First-principles data

According to r²SCAN+rVV10, a Cl atom (bonded to Ti; Cl-Ti 2.19 Å) of intact adsorbed TiCl4 on F-terminated monoclinic HfO2(001) (7.6 bridging F/nm²) (adsorbed at an areal density of 0.95/nm²) (remark: one of several forms of this termination; the surface is metastable, as it has a lower form) has a vertical offset Δz from the highest non-H atom of the pre-adsorption surface of 3.0 Å.